Simulation summary

crystal, symmetry, case, theory, remark, result
polar orthorhombic ZrO2, -, substitutional rhodium impurity at the zirconium site, DD-RSH-CAM, -, "nearest-neighbor Rh-O distance (charge state 0) 1.93 Å; Rh off-site displacement, q = 0 0.29 Å; nearest-neighbor Rh-O distance (charge state -1) 1.99 Å; Rh off-site displacement, q = -1 0.35 Å; nearest-neighbor Rh-O distance (charge state -2) 2.08 Å; Rh off-site displacement, q = -2 0.32 Å"
cubic Y2O3, Ia-3, "Rh on Y's site, on the 8a site with 6 O neighbours at a mean 2.28 Å", hybrid DFT (HSE06), this charge state isn't settled, "nearest-neighbor Rh-O distance (charge state -3) 2.04 Å; Rh off-site displacement, q = -3 1.25 Å; nearest-neighbor Rh-O distance (charge state -4) 2.08 Å; Rh off-site displacement, q = -4 1.39 Å"
anatase TiO2, "I41/amd, No. 141", substitutional rhodium impurity at the titanium site, hybrid DFT (HSE06), -, "nearest-neighbor Rh-O distance (charge state 0) 1.88 Å; Rh off-site displacement, q = 0 0.05 Å; nearest-neighbor Rh-O distance (charge state -1) 2.00 Å; Rh off-site displacement, q = -1 0.01 Å"
B-Ta2O5, -, substitutional rhodium impurity at the tantalum site, DFT (r2SCAN), -, "nearest-neighbor Rh-O distance (charge state -3) 1.98 Å; Rh off-site displacement, q = -3 0.17 Å"
baddeleyite-type HfO2, -, substitutional rhodium impurity at the hafnium site, DFT (r2SCAN), this charge state isn't settled, "nearest-neighbor Rh-O distance (charge state +3) 1.90 Å; Rh off-site displacement, q = +3 0.40 Å"
corundum (Al2O3), -, substitutional rhodium impurity at the aluminum site, hybrid DFT (HSE06), -, "nearest-neighbor Rh-O distance (charge state -1) 2.02 Å; Rh off-site displacement, q = -1 0.03 Å; nearest-neighbor Rh-O distance (charge state -2) 2.12 Å; Rh off-site displacement, q = -2 0.08 Å; nearest-neighbor Rh-O distance (charge state -4) 1.93 Å; Rh off-site displacement, q = -4 0.97 Å"
cassiterite (SnO2), -, substitutional rhodium impurity at the tin site, hybrid DFT (HSE06), -, "nearest-neighbor Rh-O distance (charge state +1) 1.95 Å; Rh off-site displacement, q = +1 0.00 Å; nearest-neighbor Rh-O distance (charge state 0) 1.97 Å; Rh off-site displacement, q = 0 0.00 Å; nearest-neighbor Rh-O distance (charge state -1) 2.05 Å; Rh off-site displacement, q = -1 0.00 Å"
hexagonal La2O3, "P-3m1, No. 164", substitutional rhodium impurity at the lanthanum site, DD-RSH-CAM, -, "nearest-neighbor Rh-O distance (charge state +6) 1.84 Å; Rh off-site displacement, q = +6 0.55 Å; nearest-neighbor Rh-O distance (charge state +5) 1.86 Å; Rh off-site displacement, q = +5 0.50 Å; nearest-neighbor Rh-O distance (charge state +2) 1.87 Å; Rh off-site displacement, q = +2 0.27 Å"